Compound, Symmetry, Case, Method, Density of states N(E) averaged over approximately EF ± 0.4 eV [states/eV per atom]
Ba₂YZrO₆, "C2/m, No. 12", -, OFR2, 0.929
La₂AgSi, "P2₁/m, No. 11", "neutral Ag vacancy (V_Ag), 32-atom cell", GGA-PBEsol, 1.019